Calculated properties

orthorhombic Ge2N3H (Cmc21, no. 36)
functional: r2SCAN+rVV10
net magnetization: 0.00 μB/atom